According to PBEsol on HSE06 geometries, the Al_Hf defect in ferroelectric orthorhombic hafnium oxide (charge 0, spin 1/2, about C1 symmetry, nucleus: Hf with 7 O at 2.01 to 2.36 Å, 2.36 Å from the atom with the most spin) (remark: a lower, rearranged state exists; the electron may be partly the host's own) has a spin density integrated over the atom's Voronoi cell of -0.005 electrons.
According to HSE, the Oᵢ-N_C associate in 4H-silicon carbide (4H polytype, charge 0, spin 1/2, on the quasi-cubic site of C, about Cs symmetry, nucleus: Si with 4 C at 1.88 to 1.89 Å, 2.71 Å from the atom with the most spin, mean of 2 alike) (remark: this charge is never the stable one) has a spin density integrated over the atom's Voronoi cell of 0.045 electrons, a s-projected spin magnetization within the atom's PAW sphere of 0.003 electrons, a l = 1 component of the spin population in the atom's PAW sphere of 0.001 electrons and an integrated d spin density inside the atomic PAW sphere of 0.009 electrons.